According to HSE06, Zn₂MnPN₄ (space group Amm2, no. 38) has a formation energy from the elements of -0.39 eV/atom.

According to LAK, VNbO₄ (space group Cmmm, no. 65) (remark: doubtful: it includes the strain energy of another functional's geometry) has a formation energy from the elements of -2.79 eV/atom.

According to LAK, ordered HgAl₁.₅Ga₀.₅Te₄ (space group C2, no. 5) (remark: doubtful: it includes the strain energy of another functional's geometry) has a formation energy from the elements of -0.36 eV/atom.

According to r2SCAN+D3(BJ), C₁₀H₁₂N₂Te₄ (space group P1̄, no. 2) (remark: doubtful: it includes the strain energy of another functional's geometry) has a formation energy from the elements of 0.06 eV/atom.

At the PET-OMat-S (machine-learned potential) level, Au₅Zn₄Ge (space group P4/mmm, no. 123) (remark: doubtful: it relaxed to a cell whose proportions differ from the given one's by over 8%) shows a formation energy from the elements of -0.15 eV/atom.

According to r2SCAN, Ga7AlN4P4 (space group P3m1) has a formation energy from the elements of -0.35 eV/atom.

At the SevenNet-0 (machine-learned potential) level, CaIrAlO6 (space group P-31c) shows a formation energy from the elements of -1.81 eV/atom.

At the rMS-RPBEl level, MnGeSb2O8 (space group Cmmm) (remark: not the ground state; doubtful: it includes the strain energy of another functional's geometry) shows a formation energy from the elements of -1.33 eV/atom.

According to LAK, SrCaFePbO6 (space group F-43m) (remark: doubtful: it includes the strain energy of another functional's geometry) has a formation energy from the elements of -2.01 eV/atom.

According to WC, RhAgCuAl₅ (space group P3m1, no. 156) (remark: doubtful: it includes the strain energy of another functional's geometry) has a formation energy from the elements of -0.31 eV/atom.

According to PBEsol, Ti₂Zn₃Rh₃ (space group R3̄m, no. 166) has a formation energy from the elements of -0.42 eV/atom.

At the PBEsol level, ordered BaCaZnAs₀.₅P₀.₅Bi (space group Cm, no. 8) shows a formation energy from the elements of -0.86 eV/atom.

According to HSE06, CoAg₇ (space group I4/mmm, no. 139) has a formation energy from the elements of 0.04 eV/atom.

At the PBEsol level, Zn₂In₂GaGe (space group P1̄, no. 2) (P1̄ site ordering, fraction of unlike pairs = 67%) shows a formation energy from the elements of 0.07 eV/atom.

According to r2SCAN, Ga₆P₂AsSb₃ (space group P3m1, no. 156) has a formation energy from the elements of -0.28 eV/atom.

According to PET-OMat-S (machine-learned potential), ordered PbSnS₁.₅Te₀.₅ (space group Pmm2, no. 25) has a formation energy from the elements of -0.42 eV/atom.